Calculated properties

We ran rev-vdW-DF2 on the MoO(NH)Cl3(a) + H(a) → MoO(NH)Cl2(a) + HCl(a) step on a β-Mo2N(001) slab with both Mo and N in the terminating layer (remark: this method missed its lab check; a much lower path may exist; only an estimate, as no saddle converged) and found that its E_act vs. separately adsorbed reactants is 1.81 eV.

We ran rev-vdW-DF2 on the reaction TaH3Cp2* + H* → TaH3(Cp)* + CpH* on Si-terminated TaSi2(10-12) (remark: this method missed its lab check; a lower path, on which other bonds change too, may exist; only an estimate, as no saddle converged; further bonds break past the saddle) and found that its E_act vs. separately adsorbed reactants is 1.65 eV.

We ran RPBE//rev-vdW-DF2 on the H2* + Cl* → HCl* + H* step on the Si-terminated (112) facet of tetragonal MoSi2 and found that its E_act vs. separately adsorbed reactants is 1.29 eV.

When the reaction Si2H6* + F* → SiH3SiH2* + HF* on Si-terminated NbSi2(10-12) is calculated with optB88-vdW//rev-vdW-DF2 (remark: the same calculation in rev-vdW-DF2 missed its lab check), the E_act vs. separately adsorbed reactants is 1.59 eV.

We ran r2SCAN+rVV10//rev-vdW-DF2 on the reaction hfac* + HI* → Hhfac* + I* on Ir(111) (Hhfac: hexafluoroacetylacetone (enol), hfac: hexafluoroacetylacetonate) (remark: the same calculation in rev-vdW-DF2 missed its lab check) and found that its E_act vs. separately adsorbed reactants is 0.11 eV.

We ran rev-vdW-DF2 on the reaction ScCp2* + AlH(CH3)2Cl* → Sc(CH3)Cp2* + AlH(CH3)Cl* on Al/Sc-terminated Al3Sc(111) (remark: this method missed its lab check; only an estimate, as no saddle converged) and found that its E_act vs. separately adsorbed reactants is 1.13 eV.

We ran rev-vdW-DF2 on the reaction PhEt* + O* → cyclo[C(CHCH3)CHCHCHCHCH]* + OH* on Ru(0001) (PhEt: ethylbenzene) (remark: this method missed its lab check; a lower path, on which other bonds change too, may exist) and found that its E_act vs. separately adsorbed reactants is 1.44 eV.

When the step in which adsorbed HCOOH and adsorbed F react to give adsorbed HCOO and adsorbed HF on Rh(111) is calculated with rev-vdW-DF2 (remark: this method missed its lab check; a lower minimum lies just before the saddle; the top lies below the separated reactants or products), the E_act vs. separately adsorbed reactants is -0.23 eV.